Simulation summary

W3MoSe8 (P-6m2) was studied in PBE+D3(BJ), where its a-axis length equals 3.277 angstrom and its c equals 25.51 angstrom.

Within rev-vdW-DF2, Bi replacing Te (site 3 of 3) in Mo1 S1 Ta1 Te3 (P3m1) (doped with 16.7% bismuth) is found to have an a-axis length of 3.483 angstrom, a c of 13.79 angstrom, a ⟨d⟩ from the doped site to its 3 NNs of 2.963 angstrom and a relative change in volume per atom of -0.352 %.

Ga2 Ti1 Zn1 (P4/mmm) was studied in PBE, where its a-axis length equals 3.969 angstrom and its c equals 3.879 angstrom.

Within PBE, NbGe2 (P3212) is found to have an a-axis length of 5.000 angstrom and a c of 6.815 angstrom.

A sheet of Mo1 Nb1 O4 was studied in PBEsol, where its a-axis length equals 2.880 angstrom, its nearest-neighbor distance averaged over all atoms equals 2.029 angstrom, its separation of the outermost nuclei along the surface normal equals 2.378 angstrom, its average nearest-neighbor distance around Mo (CN = 6) equals 2.028 angstrom and its average nearest-neighbor distance around Nb (CN = 6) equals 2.056 angstrom.

Within PBE, Al2 Ga2 N1 P3 (Cm) is found to have an a-axis length of 10.38 angstrom, a lattice constant b of 7.433 angstrom, a c of 7.435 angstrom, a D_calc of 3.478 g/cm^3, a nearest-neighbor distance averaged over all atoms of 2.128 angstrom and a conventional-cell β of 90.13 deg.

KNaGeF6 (F-43m) was studied in PBE, where its a-axis length equals 8.289 angstrom.

Sb replacing Ge in ordered Ge0.5Sn0.5O2 (Cmmm) (1 out of 4) was studied in r2SCAN, where its a-axis length equals 6.548 angstrom, its lattice constant b equals 6.624 angstrom, its c equals 3.103 angstrom, its ⟨d⟩ from the doped site to its 6 NNs equals 2.040 angstrom and its relative change in volume per atom equals 5.130 %.

Ga replacing Si in β-Y2Si2O7 (C2/m) (doped with 16.7% gallium) was studied in PBE, where its a-axis length equals 6.888 angstrom, its lattice constant b equals 9.190 angstrom, its c equals 4.861 angstrom, its ⟨d⟩ from the doped site to its 4 NNs equals 1.837 angstrom and its relative change in volume per atom equals 2.509 %.

Within PBEsol, O replacing N in WC-type NbN (1 out of 18) is found to have an a-axis length of 2.933 angstrom, a c of 2.861 angstrom, a ⟨d⟩ from the doped site to its 6 NNs of 2.236 angstrom and a relative change in volume per atom of 0.116 %.

Within PBE+D3(BJ), Br substituting for S in 1T-HfS2 (P-3m1) (1 in 18) is found to have an a-axis length of 3.602 angstrom, a c of 5.829 angstrom, a ⟨d⟩ from the doped site to its 3 NNs of 2.783 angstrom and a relative change in volume per atom of 0.914 %.

Cd1 Mg3 O6 Zn2 (P3m1) was studied in PBE, where its a-axis length equals 3.343 angstrom and its c equals 16.12 angstrom.